DFT results

When PbCO3 (lead carbonate) [#59] (with the lattice vectors of BaCO3) is calculated with DFT-r2SCAN (remark: doubtful), the hole mass (harmonic mean over directions) is 2.768 m_e.
When Rb3AlF6 [#139] is calculated with DFT-PBEsol (remark: doubtful), the hole mass (harmonic mean over directions) is 6.614 m_e.
When Mg4CdHgS6 [#1] (with the lattice vectors of Mg4CdHgSe6) is calculated with DFT-PBEsol (remark: doubtful), the hole mass (harmonic mean over directions) is 0.528 m_e.
When SrZrO3 (strontium zirconium oxide) [#63] (strained +1.8% in shear between [100] and [001]) is calculated with DFT-PBEsol (remark: doubtful), the hole mass (harmonic mean over directions) is 1.817 m_e.
We ran r2SCAN+D3(BJ) on Sc2S2Se [R-3m] and found that its hole mass (harmonic mean over directions) is 0.937 m_e, its shear modulus (Hill average) is 22.64 GPa, its Young's modulus (Hill average) is 57.27 GPa, its elastic constant C11 is 120.1 GPa and its elastic constant C12 is 32.06 GPa.
When AsOF [P21] (+1% biaxial strain in the (010) plane, other dimensions held) is calculated with AK13, the hole mass (harmonic mean over directions) is 2.165 m_e.
We ran r2SCAN+rVV10 on C6H18Cr2N12 [R-3] (+1.6% uniaxial strain along [1-100]) (remark: doubtful) and found that its hole mass (harmonic mean over directions) is 6.721 m_e.
When ordered Hg0.25Zn0.75S [#156] ((0001)-plane biaxial strain: -1%) is calculated with DFT-r2SCAN, the hole mass (harmonic mean over directions) is 0.506 m_e, the energy relative to the unstrained cell is 1.703 meV/atom and the mean in-plane stress, positive in tension is -1.315 GPa.